{"formula": "STi3", "sg": "R-3c", "xc": "DFT-PBEsol", "heat of formation [eV/atom]": -0.7}
{"formula": "FrI4K3", "sg": "Cmmm", "xc": "DFT-HSE06", "heat of formation [eV/atom]": -1.7}
{"formula": "As2Mg3PRbZn", "sg": "Pmm2", "xc": "DFT-PBEsol", "heat of formation [eV/atom]": -0.6}
{"formula": "Ga2MgSc3", "sg": "P4/mmm", "xc": "r2SCAN+D3(BJ)", "heat of formation [eV/atom]": -0.5}
{"formula": "BaInPtSn2", "sg": "Imm2", "xc": "DFT-HSE06", "heat of formation [eV/atom]": -0.7}
{"formula": "SSeSn3Te3Zn2", "sg": "Cm", "xc": "DFT-PBEsol", "heat of formation [eV/atom]": -0.3}
{"formula": "Pb5Si3", "sg": "Pm", "xc": "r2SCAN+SOC", "remark": "doubtful: it includes the strain energy of another functional's geometry", "heat of formation [eV/atom]": 0.4}
{"formula": "BaSrAgGe", "sg": "R3m", "xc": "DFT-r2SCAN", "heat of formation [eV/atom]": -0.4}
{"formula": "Al4As2BSb3", "sg": "R3m", "xc": "DFT-HSE06", "heat of formation [eV/atom]": -0.1}
{"formula": "pyrite-type N2Si", "xc": "DFT-PBEsol", "heat of formation [eV/atom]": -0.7}
{"formula": "Sn4SiGe3", "sg": "R3m", "xc": "optB88-vdW", "heat of formation [eV/atom]": 0.1}
{"formula": "CoNi2Y3", "sg": "P4/mmm", "xc": "MACE-MPA-0 (machine-learned potential)", "heat of formation [eV/atom]": -0.3}
{"formula": "Li2CdSnSe2Te2", "sg": "C2", "xc": "DFT (LDA)", "heat of formation [eV/atom]": -0.6}
{"formula": "MgO5Ti2", "sg": "Pmmn", "measured": "MgO5Ti2 (Cmcm): formation enthalpy = -2508.1 kJ/mol, or -3.2493 eV/atom (298 K)", "xc": "DFT-r2SCAN", "heat of formation [eV/atom]": -3.1}
{"formula": "N4Nb3Zr3", "sg": "R32", "xc": "optB88-vdW", "heat of formation [eV/atom]": -1.4}
{"formula": "ordered Cd0.8Zn0.2S0.2Te0.8", "sg": "Cm", "xc": "SCAN+rVV10", "remark": "doubtful: it includes the strain energy of another functional's geometry", "heat of formation [eV/atom]": -0.5}
{"formula": "At2Cs2K2O", "sg": "I4/mmm", "xc": "DFT-PBEsol", "heat of formation [eV/atom]": -1.4}
{"formula": "Cu2ZnIn2S5", "sg": "Cm", "xc": "SevenNet-0 (machine-learned potential)", "heat of formation [eV/atom]": -0.5}
{"formula": "S5Sn2", "sg": "C2/m", "xc": "DFT-HSE06", "heat of formation [eV/atom]": 0.0}
{"formula": "ordered SrSe0.4S0.4Te0.2", "sg": "Cm", "xc": "DFT-r2SCAN", "heat of formation [eV/atom]": -2.3}
{"formula": "In4Al2N3Sb3", "sg": "P3m1", "xc": "r2SCAN+D3(BJ)", "remark": "doubtful: it includes the strain energy of another functional's geometry", "heat of formation [eV/atom]": 0.1}
{"formula": "CMoNbRu", "sg": "P-6m2", "xc": "SCAN+rVV10", "heat of formation [eV/atom]": -0.2}
{"formula": "Cl3KRb2", "sg": "P-3m1", "xc": "DFT-PBEsol", "heat of formation [eV/atom]": -2.0}
{"formula": "ordered Sn0.75Ge0.25O2", "sg": "R-3", "xc": "DFT-r2SCAN", "heat of formation [eV/atom]": -1.7}
{"formula": "AgPPd", "sg": "F-43m", "xc": "MACE-MPA-0 (machine-learned potential)", "heat of formation [eV/atom]": -0.1}
{"formula": "ordered CsSr0.5Ca0.5Cl3", "sg": "Fm-3m", "xc": "BEEF-vdW", "heat of formation [eV/atom]": -2.5}
{"formula": "C4SiTi2V", "sg": "P3m1", "xc": "DFT-r2SCAN", "heat of formation [eV/atom]": -0.2}
{"formula": "Pd2Zn3", "sg": "R-3m", "xc": "PET-MAD-S 1.6 (machine-learned potential)", "heat of formation [eV/atom]": -0.5}
{"formula": "Y2HfInN", "sg": "P4/mmm", "xc": "r2SCAN+rVV10", "heat of formation [eV/atom]": -1.1}
{"formula": "ordered Cd0.25Hg0.75Te0.75Se0.25", "sg": "Cm", "xc": "DFT-r2SCAN", "heat of formation [eV/atom]": -0.3}
{"formula": "GeMo2", "sg": "P-3m1", "xc": "DFT-PBEsol", "heat of formation [eV/atom]": 0.1}
{"formula": "Ge2S5SbSc", "sg": "Cm", "xc": "DFT-PBEsol", "heat of formation [eV/atom]": -0.7}